DFT results

LDA run on Mg3CdTe4 in Pm-3m finished: formation enthalpy = -0.66 eV/atom
r2SCAN+SOC run on tetragonal Ta₄WRu in P4/mmm (remark: doubtful: it includes the strain energy of another functional's geometry) finished: formation enthalpy = -0.26 eV/atom
HSE run on LaBiO2Te in I4mm finished: formation enthalpy = -1.99 eV/atom
r²SCAN run on Mg2CdSe2Te in Cmc21 finished: formation enthalpy = -1.12 eV/atom
r²SCAN run on rhombohedral Au₅In₅Sn₂Bi₃ in R3m finished: formation enthalpy = -0.12 eV/atom
MACE-MPA-0 (machine-learned potential) run on Fe4CoNi3B4 in Amm2 finished: formation enthalpy = -0.26 eV/atom
PET-OMat-S (machine-learned potential) run on SrAuBi in F-43m finished: formation enthalpy = -0.70 eV/atom
HSE run on monoclinic La₆CuSe₅ in C2/m (remark: doubtful: it includes the strain energy of another functional's geometry) finished: formation enthalpy = -1.86 eV/atom
LDA run on monoclinic PdCu₃Au in Cm (remark: doubtful: it includes the strain energy of another functional's geometry) finished: formation enthalpy = -0.06 eV/atom
r2SCAN+D3(BJ) run on monoclinic SnWMoSe₃S₃ in Cm finished: formation enthalpy = -0.51 eV/atom
LDA run on SrCaCuN in Cmcm (remark: doubtful: it includes the strain energy of another functional's geometry) finished: formation enthalpy = -0.58 eV/atom
HSE run on Au7Ag5 in C2/m (remark: doubtful: it includes the strain energy of another functional's geometry) finished: formation enthalpy = -0.05 eV/atom
PET-OMat-S (machine-learned potential) run on trigonal BaZrPd₂Sb₂ in P-3m1 finished: formation enthalpy = -0.88 eV/atom
PET-OMat-S (machine-learned potential) run on tetragonal HfZr₃Ir₄Sb₄ in P-42m finished: formation enthalpy = -0.70 eV/atom
LDA run on monoclinic ordered Hf₀.₅Ti₀.₅S₂ in C2/m, sheet, 1L (remark: doubtful: it includes the strain energy of another functional's geometry) finished: formation enthalpy = -1.51 eV/atom
PET-OMAD-S (machine-learned potential) run on orthorhombic Nb₈Ir in Fmmm finished: formation enthalpy = -0.16 eV/atom
SevenNet-0 (machine-learned potential) run on monoclinic MgZn₃S₂Se₂ in Pm finished: formation enthalpy = -0.88 eV/atom
PET-OMat-S (machine-learned potential) run on Ti2NiAl in I4/mmm finished: formation enthalpy = -0.43 eV/atom
OFR2 run on Sr2Ta2O7 in C2/m (remark: doubtful: it includes the strain energy of another functional's geometry) finished: formation enthalpy = -3.03 eV/atom
GGA-PBEsol run on tetragonal AgCd₂GaSe₄ in I-42m finished: formation enthalpy = -0.49 eV/atom
LAK run on Sc4InGa2N7 in I4mm (remark: doubtful: it includes the strain energy of another functional's geometry) finished: formation enthalpy = -1.18 eV/atom
r²SCAN run on tetragonal Ti₄Cr₃N₇ in I4mm (remark: not the ground state; doubtful: it includes the strain energy of another functional's geometry) finished: formation enthalpy = -1.45 eV/atom
MACE-MPA-0 (machine-learned potential) run on orthorhombic Cu₃Pt₂Ag₄ in Fmm2 finished: formation enthalpy = 0.02 eV/atom
HSE run on tetragonal Ti₄NO in I4₁md (remark: doubtful: it includes the strain energy of another functional's geometry) finished: formation enthalpy = -1.64 eV/atom
MACE-MPA-0+D3(BJ) (machine-learned potential) run on Cu2Bi2O2SSe in P4mm, sheet, 1 layer finished: formation enthalpy = -0.56 eV/atom
GGA-PBEsol run on tetragonal SrRhGa in P4/nmm finished: formation enthalpy = -0.62 eV/atom
r²SCAN run on monoclinic Y₅Sc₃As₄P₄ in C2/m finished: formation enthalpy = -1.76 eV/atom
HSE run on BaScAuSe3 in P21/m finished: formation enthalpy = -1.59 eV/atom
LDA run on orthorhombic H₃InNF₃ in Aem2 (remark: doubtful: it includes the strain energy of another functional's geometry) finished: formation enthalpy = -1.72 eV/atom
GGA-PBEsol run on orthorhombic HfPd₈Al₂ in Immm finished: formation enthalpy = -0.73 eV/atom
TPSS run on monoclinic LiRuO₃ in C2/m (remark: doubtful: it includes the strain energy of another functional's geometry) finished: formation enthalpy = -1.25 eV/atom
SevenNet-l3i5 (machine-learned potential) run on orthorhombic MnCo₄Ru in Amm2 finished: formation enthalpy = 0.08 eV/atom